DFT results

Crystal	Space group	Case	Theory	Remark	Result
orthorhombic BiSbSe₃	-	Bi_Sb	the study of a defect in HSE06 (with r²SCAN+rVV10's lattice and size correction)	-	HSE06-calculated depth ΔE of the deepest defect level from the closer of Ec and Ev 0.13 eV
monoclinic WO₃	P2₁/c	Hᵢ	the study of a defect in HSE06 (with r²SCAN's lattice and size correction)	-	HSE06-calculated depth ΔE of the deepest defect level from the closer of Ec and Ev 0.26 eV; EC − ED of interstitial hydrogen (HSE06) 0.26 eV; H⁺ interstitial formation energy at the valence band edge with respect to gas-phase H₂ (HSE06 hybrid functional) -2.60 eV
cubic Ca₆SnO₈	Fm3̄m	Sb_Ca	the study of a defect in HSE06 (with r²SCAN's lattice and size correction)	-	HSE06-calculated depth ΔE of the deepest defect level from the closer of Ec and Ev 2.44 eV
monoclinic Mg₆Se₅S	C2/m	La_Mg	a hydrogen-like model (on r²SCAN's band mass)	a hydrogen-like estimate	HSE06-calculated depth ΔE of the deepest defect level from the closer of Ec and Ev 0.01 eV; ionisation energy of the La donor (E_CBM − ED) from HSE06 0.01 eV
wurtzite ZnO	-	Cr_Zn	the study of a defect in HSE06 (in r²SCAN's lattice)	-	HSE06-calculated depth ΔE of the deepest defect level from the closer of Ec and Ev 1.12 eV
cubic K₄SrU₃O₁₂	Im3̄m	Ba_K	the study of a defect in HSE06 (with r²SCAN's lattice and size correction)	-	HSE06-calculated depth ΔE of the deepest defect level from the closer of Ec and Ev 1.32 eV; dopant donor level below the CBM (HSE06) 1.32 eV
monoclinic Ag₂HgSiTe₂Se₂	C2	Alᵢ	the study of a defect in HSE06 (with r²SCAN+rVV10's lattice and size correction)	-	HSE06-calculated depth ΔE of the deepest defect level from the closer of Ec and Ev 0.32 eV
monoclinic LuBiO₄	P2/c	Zr_Lu	a hydrogen-like model (on r²SCAN's band mass)	a hydrogen-like estimate	HSE06-calculated depth ΔE of the deepest defect level from the closer of Ec and Ev 0.00 eV; ionisation energy of the Zr donor (E_CBM − ED) from HSE06 0.00 eV
Rb4SCl2	I41/amd	Ba on Rb's site	a hydrogen-like model (on r²SCAN+rVV10's band mass)	a hydrogen-like estimate	HSE06-calculated depth ΔE of the deepest defect level from the closer of Ec and Ev 0.18 eV; dopant donor level below the CBM (HSE06) 0.18 eV
Ba2NCl	R-3m	O on N's site	a hydrogen-like model (on r²SCAN+rVV10's band mass)	a hydrogen-like estimate	HSE06-calculated depth ΔE of the deepest defect level from the closer of Ec and Ev 0.01 eV; dopant donor level below the CBM (HSE06) 0.01 eV
TiSn4O10	P-1	interstitial Fe	the study of a defect in HSE06 (in r²SCAN's lattice)	-	HSE06-calculated depth ΔE of the deepest defect level from the closer of Ec and Ev 1.71 eV